tetragonal TaP in I4$_{1}$md, #109 | r2SCAN | G$_{VRH}$: 123.1 GPa | VRH-averaged elastic modulus E: 310.1 GPa | elastic stiffness coefficient c$_{11}$: 370.9 GPa | elastic stiffness coefficient c$_{12}$: 171.9 GPa | elastic stiffness coefficient c$_{13}$: 137.9 GPa | elastic stiffness coefficient c$_{33}$: 309.7 GPa
tetragonal Sc$_{5}$RhZn$_{4}$ in P4/mmm, #123 | SevenNet-l3i5 (machine-learned potential) | G$_{VRH}$: 26.04 GPa | VRH-averaged elastic modulus E: 70.47 GPa | elastic stiffness coefficient c$_{11}$: 106.9 GPa | elastic stiffness coefficient c$_{12}$: 66.67 GPa | elastic stiffness coefficient c$_{13}$: 69.05 GPa | elastic stiffness coefficient c$_{33}$: 97.27 GPa